Computed values

Compound  Space group  Case  Functional  N(E) within ~0.4 eV of EF [states/eV per atom]
ordered Ge0.125Sn0.875  P-43m  P-for-Ge substitution, 1/4 substitution  PBEsol  0.141
Al7 Ni1  C2/m  neutral interstitial N, 32 atoms per supercell  PBE  0.360
Al3 Pt2  P-3m1  Sn-for-Al substitution (11-fold site), -0.8% biaxial strain in the (0001) plane, 1/27 doping  PBEsol  0.178
Cr1 N3 Nb1 W1  P3m1  -  PBEsol  0.531